First-principles data

rVV10 run on InSbTe2 (P2_1/m), ultrathin sheet, number of layers: 1 finished: E_vac − EF = 4.2 eV
vdW-DF3-opt1 run on Zr6RhSb2 (P31m) finished: DOS within ~0.4 eV of EF = 0.846 states/eV per atom
PBEsol+DMFT run on Sr2GdRuO6 (P2_1/c), neutral Gd antisite on the Ru site (Gd_{Ru}), 40-atom supercell (remark: not the ground state) finished: maximum long-time d-shell magnetic moment in the paramagnetic phase = 2.186 Bohr magnetons, largest unscreened (instantaneous) d-shell local moment = 2.549 Bohr magnetons
PBEsol run on Ti2W2AlC3 (P-6m2) finished: compression modulus = 221 GPa
r2SCAN run on chalcopyrite CuBSe2, Pt-for-Cu substitution (Pt_{Cu}), site fraction 1/10 finished: substitution energy = 1.4 eV
MACE-MPA-0 (machine-learned potential) run on Sc3AlO6 (C2/m), neutral Al antisite on the Sc site (Al_{Sc}) (6-fold site), 40-atom cell, chemical potentials of the pure elements finished: E_f = 1.1 eV
r2SCAN run on Nb2Co2In (100) (P4/mbm), 3.5 Å slab finished: calculated electronic band gap = 0.0 eV
HSE12s run on TiCoAl (001) (Cmcm), 6.0 Å slab finished: calculated electronic band gap = 0.0 eV